Simulation summary

formula; space group; system; functional; remark; result
N_O defect near the interface of SiO2 with the polar faces of Al0.25Ga0.75N; -; 2.5 Å into the amorphous SiO2 from interface 2, the N face, (000-1), of Al0.25Ga0.75N against SiO2, at a site bonded to 2 Si, Fermi level at the VBM of Al0.25Ga0.75N, against N2 molecules and O2 molecules; HSE06; "one site in one model; not checked against measurements"; "formation energy (charge +1) 3.65 eV; formation energy (charge 0) 5.03 eV; formation energy (charge -1) 7.40 eV"
bimolecular oxidative-addition reaction between RhH(CO)3(g) and N2H4(g) producing RhH(NH2)2(CO)3(g); -; -; PBE0-D3(BJ)//ωB97X-D3(BJ); the same calculation in ωB97M-V missed its lab check on transition metals' reaction enthalpies; reaction enthalpy at 298 K 9.2 kJ/mol
bilayer of GaSe-type Ga2SeTe (Te-Ga-Ga-Se from the bottom) on SnSe2 midway between AbC AccA and AbC BaaB stacking; -; stacking sequence read from the bottom up, capital letters denote anions, lattice-matched by strain; r2SCAN+rVV10; "not checked against measurements; rough, as the gap is nearly or fully closed"; "energy relative to AbC AccA stacking 23.51 meV per unit cell; interlayer spacing between the facing atomic planes 3.480 Å; electrostatic potential step (vacuum above minus below) -128.4 mV"
cubic Nb; Im-3m; Rh(i) center; PBEsol on r2SCAN geometries; not checked against measurements; solution energy (against bulk Rh) 2.32 eV